Calculated properties

HISS run on CuC4N2H4Cl2 in C2/m, two-dimensional structure, 2L finished: electron affinity = 3.78 eV
HISS run on Ti6AuAs2(10-10) surface in P-62m, film 18.2 angstroms in thickness (remark: doubtful: it includes the strain energy of another functional's geometry) finished: surface energy = 2.18 J/m2
SevenNet-0 (machine-learned potential) run on HfGeO4 in C2/c, Ag substituting for Hf, 1 in 4 finished: substitution energy = 13.48 eV
PBEsol run on UPtIn in P-62m finished: density of states within about 0.2 eV of the Fermi level = 2.136 states/eV per atom, spin polarisation near the Fermi level = 80.53 %, largest spin moment on one atom = 1.929 μB
SevenNet-l3i5 (machine-learned potential) run on Fe3Co in P4/nmm, (100) surface, 5.6 Å film finished: surface energy = 2.70 J/m2
SevenNet-0 (machine-learned potential) run on MnAuCu6 in P-6m2, neutral Mn antisite on the Cu site (Mn_Cu) (site 1 of 2), 24-atom cell, chemical potentials of the pure elements (remark: not the ground state) finished: formation energy = 0.46 eV
PBEsol run on MgP2 in Pna21, neutral Mg vacancy, 48-atom cell, Mg-rich finished: formation energy = 3.57 eV
r²SCAN run on In4PAs2Sb in P-42m, neutral Sb antisite on the P site (Sb_P), supercell of 32 atoms finished: mean outward shift of the defect site's first shell of neighbours = 0.202 Å, largest shift of a host atom = 0.203 Å